Relaxed structures from a DFT study of these cases:
- bulk polar (Pca21) HfO2; stress-free
- bulk bcc Mo; stress-free
- a shorted capacitor of polar (Pca21) HfO2 (001) between Mo(110) electrodes; 8 cation planes thick, bcc Mo strained to fit the film, abrupt single-domain model

They can include metastable forms, forms that only their symmetry keeps from distorting, and reference structures, such as a clean host or a free molecule. Many lattices were held, and may come from another functional. Learned potentials proposed many of the starting structures, and made any amorphous part.

A periodic stack of film and electrode (48 Hf, 55 Mo and 93 O atoms), relaxed in r2SCAN+rVV10 with its third lattice vector free:
196
Lattice="5.2214 0 0 0 15.0354 0 1.13 -6.4088 31.4293" pbc="T T T"
Hf 5.11 9.983 0.015
O 0.846 6.573 0.559
O 3.405 10.971 0.639
O 3.402 0.953 0.658
O 0.803 1.53 0.72
O 3.501 5.981 0.802
O 0.863 11.558 0.797
O 1.473 8.929 1.052
O 4.014 13.544 1.126
O 1.411 14.023 1.141
O 4.017 3.515 1.159
O 1.413 4.001 1.165
O 4.069 8.586 1.182
Hf 2.806 -0.06 2.399
Hf 0.206 2.575 2.421
Hf 0.213 7.522 2.369
Hf 2.782 9.956 2.401
Hf 0.2 12.632 2.439
Hf 2.83 4.879 2.457
O 1.949 6.578 3.143
O 4.53 10.938 3.14
O 4.553 0.907 3.173
O 1.948 1.594 3.191
O 4.568 5.908 3.211
O 1.927 11.606 3.209
O 1.21 8.928 3.62
O 3.873 3.545 3.716
O 1.256 3.937 3.711
O 3.823 8.587 3.669
O 3.845 13.6 3.681
O 1.247 13.98 3.689
Hf 5.08 -0.091 4.949
Hf 2.477 7.589 4.92
Hf 5.076 9.927 4.909
Hf 2.473 2.58 4.969
Hf 5.092 4.907 4.975
Hf 2.471 12.613 4.952
O 3.345 0.9 5.697
O 0.732 1.59 5.701
O 3.34 5.907 5.686
O 0.741 6.596 5.681
O 3.345 10.919 5.663
O 0.72 11.618 5.665
O 1.421 -1.061 6.218
O 4.034 3.551 6.242
O 1.426 3.942 6.242
O 4.041 8.562 6.194
O 1.429 8.958 6.179
O 4.035 13.581 6.218
Hf 2.816 9.927 7.445
Hf 2.811 -0.101 7.473
Hf 5.425 2.581 7.488
Hf 2.816 4.921 7.481
Hf 5.425 7.599 7.452
Hf 5.425 12.598 7.46
O 4.551 0.9 8.218
O 1.944 1.585 8.228
O 4.562 5.907 8.201
O 1.94 6.602 8.207
O 4.563 10.904 8.168
O 1.959 11.627 8.164
O 3.864 -1.458 8.741
O 1.253 -1.067 8.736
O 3.86 8.558 8.722
O 1.252 8.958 8.724
O 3.862 3.556 8.761
O 1.254 3.942 8.765
Hf 5.092 -0.105 9.989
Hf 2.477 2.586 10.007
Hf 5.085 4.919 9.996
Hf 2.469 7.606 9.986
Hf 5.074 9.927 9.974
Hf 2.468 12.601 9.979
O 3.338 5.908 10.725
O 0.733 6.594 10.741
O 3.311 10.888 10.657
O 0.698 11.646 10.653
O 3.366 0.918 10.759
O 0.742 1.58 10.758
O 4.027 8.551 11.243
O 4.033 -1.452 11.258
O 1.429 -1.056 11.256
O 4.044 3.566 11.286
O 1.425 3.937 11.292
O 1.408 8.961 11.257
Hf 5.435 -2.437 12.491
Hf 2.824 -0.1 12.511
Hf 5.426 2.576 12.527
Hf 2.807 4.936 12.509
Hf 5.424 7.606 12.517
Hf 2.821 9.93 12.491
O 4.594 10.87 13.112
O 1.985 11.667 13.117
O 1.951 6.618 13.246
O 4.539 0.925 13.343
O 1.94 1.58 13.301
O 4.525 5.925 13.313
O 3.888 -1.463 13.776
O 1.273 -1.032 13.775
O 3.867 3.544 13.806
O 1.26 3.953 13.836
O 3.876 8.541 13.759
O 1.272 8.975 13.793
Hf 2.424 -2.434 15.01
Hf 5.047 9.964 15.003
Hf 5.086 -0.182 15.059
Hf 2.429 2.616 15.068
Hf 4.992 4.885 15.068
Hf 2.445 7.671 15.057
O 3.256 10.904 15.565
O 0.638 11.673 15.563
O 0.989 6.355 15.743
O 3.751 1.202 16.025
O 1.119 1.276 15.976
O 3.647 6.225 16.121
O 3.868 -1.393 16.283
O 1.327 -1.163 16.33
O 3.749 3.732 16.332
O 1.138 3.758 16.335
O 3.911 8.688 16.25
O 1.255 8.902 16.34
Hf 5.112 7.42 17.329
Hf 2.58 0.091 17.419
Hf 5.082 2.356 17.387
Hf 5.31 -2.377 17.527
Hf 2.392 5.01 17.477
Hf 2.76 9.969 17.497
O 1.858 -3.344 18.129
O 1.713 6.85 18.106
O 4.543 10.827 18.071
Mo 1.766 -1.869 19.85
Mo 4.08 -0.521 19.814
Mo 1.188 0.863 19.783
Mo 3.564 2.189 19.793
Mo 5.667 6.161 19.816
Mo 2.715 7.735 19.764
Mo 4.83 9.135 19.766
Mo 0.818 3.502 19.894
Mo 3.322 4.826 19.982
Mo 4.476 -3.197 20.084
Mo 1.982 10.484 20.053
Mo 5.482 -1.158 22.048
Mo 2.637 0.178 22.022
Mo 5.018 1.511 22.046
Mo 1.736 5.641 22.027
Mo 4.101 7.017 21.98
Mo 1.22 8.326 21.975
Mo 3.574 9.698 22.05
Mo 5.918 -3.928 22.086
Mo 3.064 -2.519 22.075
Mo 2.188 2.868 22.066
Mo 4.576 4.235 22.06
Mo 2.154 -4.643 24.226
Mo 4.511 -3.241 24.238
Mo 1.666 -1.861 24.23
Mo 4.044 -0.5 24.247
Mo 1.212 0.845 24.243
Mo 3.609 2.201 24.228
Mo 5.994 3.58 24.232
Mo 3.138 4.956 24.235
Mo 5.502 6.31 24.219
Mo 2.647 7.662 24.215
Mo 5.022 9.027 24.216
Mo 3.573 -5.33 26.384
Mo 5.981 -3.942 26.39
Mo 3.118 -2.58 26.394
Mo 5.472 -1.183 26.436
Mo 2.144 2.87 26.41
Mo 4.518 4.245 26.435
Mo 4.069 7.01 26.44
Mo 2.636 0.187 26.452
Mo 5.016 1.501 26.467
Mo 1.701 5.658 26.454
Mo 1.203 8.348 26.459
Mo 4.516 -3.362 28.433
Mo 1.788 -1.854 28.449
Mo 6.012 3.576 28.532
Mo 3.223 4.902 28.474
Mo 4.99 9.133 28.539
Mo 3.535 2.099 28.63
Mo 2.649 7.829 28.637
Mo 2.076 -4.65 28.654
Mo 4.112 -0.616 28.705
Mo 1.066 0.683 28.733
Mo 5.468 6.199 28.703
O 2.458 3.544 29.894
O 4.498 7.712 30.05
O 5.216 2.279 30.058
O 1.863 -3.074 30.182
O 4.425 -2.21 30.214
O 1.782 6.864 30.254
Hf 3.56 -3.793 31.337
Hf 6.18 -1.521 31.288
Hf 3.58 6.216 31.327
Hf 6.193 8.549 31.335
Hf 3.745 1.111 31.378

A periodic stack of film and electrode (48 Hf, 55 Mo and 93 O atoms), relaxed in r2SCAN+rVV10 with its third lattice vector free:
196
Lattice="5.2214 0 0 0 15.0354 0 -2.1259 6.9086 31.4864" pbc="T T T"
Hf 2.409 7.572 0.032
Hf 5.105 10.008 0.005
O 3.409 0.944 0.691
O 0.788 1.587 0.712
O 0.713 6.582 0.682
O 3.406 10.948 0.682
O 0.817 11.636 0.688
O 3.348 5.972 0.758
O 1.348 4.006 1.088
O 3.997 8.55 1.077
O 1.436 14.027 1.088
O 3.984 3.529 1.158
O 1.394 9.015 1.19
O 4.053 13.563 1.186
Hf 0.172 2.604 2.458
Hf 2.762 4.917 2.465
Hf 0.15 7.591 2.462
Hf 2.792 9.952 2.473
Hf 0.202 12.62 2.477
Hf 2.81 14.977 2.458
O 1.9 6.627 3.148
O 4.564 10.918 3.141
O 4.55 0.902 3.16
O 1.936 1.628 3.156
O 4.51 5.909 3.175
O 1.956 11.648 3.157
O 3.836 3.557 3.703
O 1.22 3.971 3.687
O 3.834 8.57 3.673
O 1.224 8.974 3.7
O 3.856 13.588 3.705
O 1.248 14.004 3.679
Hf 2.443 2.597 4.989
Hf -0.179 4.928 4.989
Hf 2.435 7.606 4.977
Hf -0.157 9.942 4.983
Hf 2.459 12.632 4.988
Hf -0.159 14.955 4.985
O 0.684 6.641 5.648
O 3.301 10.908 5.635
O 0.691 11.66 5.635
O 3.303 15.922 5.648
O 0.69 1.633 5.655
O 3.292 5.897 5.655
O 3.992 3.551 6.234
O 1.382 3.978 6.229
O 3.995 8.562 6.213
O 1.386 8.986 6.223
O 4 13.58 6.228
O 1.39 14.003 6.219
Hf 0.184 2.607 7.506
Hf 2.791 4.925 7.507
Hf 0.178 7.609 7.497
Hf 2.794 9.936 7.491
Hf 0.184 12.626 7.495
Hf 2.794 14.958 7.5
O 1.944 6.65 8.148
O 4.56 10.899 8.136
O 1.952 11.665 8.135
O 4.559 15.917 8.149
O 4.555 5.888 8.154
O 1.947 16.679 8.157
O 3.855 8.561 8.74
O 1.246 8.99 8.739
O 3.86 13.578 8.742
O 1.247 14.004 8.738
O 3.859 3.55 8.757
O 1.248 3.982 8.761
Hf 2.442 2.612 10.027
Hf -0.173 4.924 10.026
Hf 2.44 7.609 10.009
Hf -0.169 9.933 10.001
Hf 2.445 12.629 9.999
Hf -0.164 14.96 10.008
O 3.276 5.875 10.649
O 0.664 6.664 10.635
O 3.282 10.895 10.637
O 0.668 11.673 10.627
O 3.281 15.908 10.642
O 0.672 16.69 10.656
O 1.378 14.007 11.249
O 3.982 3.544 11.281
O 1.371 3.988 11.294
O 3.984 8.558 11.257
O 1.369 8.994 11.254
O 3.983 13.577 11.254
Hf 2.807 4.936 12.543
Hf 0.182 7.602 12.518
Hf 2.792 9.928 12.505
Hf 0.179 12.624 12.492
Hf 2.794 14.962 12.512
Hf 0.193 17.645 12.541
O -0.618 5.839 13.106
O 1.984 6.701 13.092
O -0.655 10.886 13.119
O 1.953 11.678 13.109
O -0.628 15.876 13.107
O 1.981 16.714 13.13
O 3.892 3.53 13.804
O 1.28 4.003 13.841
O 3.861 8.548 13.774
O 1.252 9.012 13.773
O 3.872 13.556 13.777
O 1.26 14.004 13.755
Hf 2.403 7.647 15.014
Hf -0.2 9.941 15.007
Hf 2.426 12.588 14.985
Hf -0.172 14.926 14.987
Hf 2.443 17.658 15.045
Hf -0.175 4.93 15.053
O 3.22 5.855 15.474
O 0.619 6.721 15.48
O 3.272 15.874 15.535
O 0.643 16.711 15.544
O 3.216 10.838 15.567
O 0.627 11.673 15.603
O 3.923 3.606 16.327
O 3.939 8.535 16.323
O 1.269 9.053 16.328
O 3.926 13.599 16.342
O 1.355 13.913 16.273
O 1.328 3.933 16.465
Hf 2.788 5.08 17.45
Hf 0.181 7.606 17.482
Hf 2.802 9.822 17.537
Hf 0.138 12.641 17.502
Hf 2.722 14.955 17.476
Hf 0.058 17.53 17.482
O 2.112 6.954 17.741
O -0.481 5.728 17.762
O 0.873 15.743 17.919
O -1.055 11.161 17.987
O 3.427 16.772 17.956
O 1.531 11.296 18.324
Mo -0.315 5.67 19.889
Mo 2.186 7.23 19.875
Mo 0.784 15.294 19.933
Mo 1.422 12.657 20.039
Mo 3.264 16.769 20.015
Mo -0.759 8.522 20.094
Mo 1.565 9.897 20.058
Mo -1.116 11.247 20.112
Mo 3.734 13.989 20.105
Mo 2.672 19.446 20.225
Mo 0.31 18.12 20.269
Mo 1.241 5.168 22.247
Mo 3.613 6.488 22.209
Mo 0.765 7.811 22.171
Mo 3.124 9.191 22.215
Mo 0.301 10.585 22.212
Mo 2.683 11.933 22.224
Mo -0.129 13.312 22.229
Mo 2.215 14.684 22.213
Mo -0.635 16.014 22.254
Mo 1.732 17.36 22.266
Mo -1.127 18.785 22.276
Mo -0.187 5.804 24.408
Mo 2.2 7.17 24.417
Mo -0.651 8.532 24.406
Mo 1.72 9.887 24.406
Mo -1.113 11.267 24.413
Mo 1.26 12.622 24.42
Mo -1.598 13.966 24.428
Mo 0.78 15.337 24.426
Mo 3.16 16.711 24.429
Mo 0.302 18.093 24.441
Mo 2.657 19.473 24.425
Mo -1.628 6.449 26.615
Mo 0.764 7.839 26.604
Mo 3.182 9.21 26.582
Mo 0.326 10.571 26.616
Mo 2.683 11.912 26.641
Mo 2.228 14.672 26.622
Mo -0.645 16.016 26.571
Mo 1.711 17.423 26.607
Mo -1.139 18.788 26.636
Mo 1.247 20.15 26.619
Mo -0.16 13.299 26.657
Mo 2.156 7.248 28.695
Mo -0.739 8.488 28.749
Mo 3.142 16.756 28.725
Mo 0.305 18.113 28.715
Mo 1.757 9.856 28.779
Mo -1.031 11.174 28.825
Mo 1.328 12.667 28.795
Mo -1.665 13.912 28.792
Mo 0.694 15.414 28.781
Mo -0.206 20.818 28.813
Mo 2.643 19.432 28.889
O -1.092 15.446 30.149
O 1.524 20.916 30.188
O 1.016 11.168 30.278
Hf 0.311 9.482 31.444
Hf 2.836 11.87 31.438
Hf 0.403 19.519 31.461
Hf 2.971 21.901 31.48
